Simulation summary

r2SCAN+rVV10 gives a slab model of the monoclinic HfO2 (-101) surface (P21/c, free-standing, 3 cation layers) (nothing adsorbed on either face) (remark: not checked against measurements; the film left that phase as it relaxed, and what it became depends on the search) a d_1,2 (cation layers numbered from the surface, mean of both surfaces) of 1.667 angstrom. r2SCAN+rVV10 predicts that a freestanding (112)-oriented tetragonal ZrO2 (P42/nmc) thin film with a thickness of 8 cation layers (Miller indices referred to a 3.6 × 3.6 × 5.2 Å cell, clean surface) (remark: not checked against measurements; it may have no barrier to the lower form; only metastable) has a d_1,2 (cation layers numbered from the surface, mean of both surfaces) of 1.407 angstrom, a d_2,3 (cation layers numbered from the surface, mean of both surfaces) of 2.054 angstrom, a d_3,4 (cation layers numbered from the surface, mean of both surfaces) of 1.691 angstrom and a d_4,5 (cation layers numbered from the surface, mean of both surfaces) of 1.903 angstrom. r2SCAN+rVV10 gives an unsupported (011) nanosheet comprising 8 cationic layers of orthorhombic Pca21-Hf0.5Zr0.5O2 (polar c axis, alternating Hf/Zr layers, bare surfaces named for the polarization before relaxation) (remark: not checked against measurements; the film left that phase as it relaxed, and what it became depends on the search) a cation interlayer distance d_1,2, counted from the positive polar face of 1.130 angstrom, a cation interlayer distance d_2,3, counted from the positive polar face of 2.506 angstrom, a cation interlayer distance d_3,4, counted from the positive polar face of 1.271 angstrom, a cation interlayer distance d_4,5, counted from the positive polar face of 2.413 angstrom, a cation interlayer distance d_5,6, counted from the positive polar face of 1.271 angstrom and a cation interlayer distance d_6,7, counted from the positive polar face of 2.505 angstrom.